[LDA] ZnAl4Sb4S [R3m], on the lattice of ZnAl4As4S (remark: doubtful: the gap is so narrow that the bands may be crossed or inverted): calculated smallest direct gap = 0.110 eV
[LAK] TaMoN2 [Pmm2], Pmm2 order with 33% unlike pairs: density of states within about 0.4 eV of the Fermi level = 0.399 states/eV per atom
[LDA] ScAlCl6, two-dimensional (2D) nanosheet: electron affinity = 4.53 eV
[HSE06+D3] CH4N2Se [P4/nmm], pressurized to 2 GPa: volume = 11.2 Å³/atom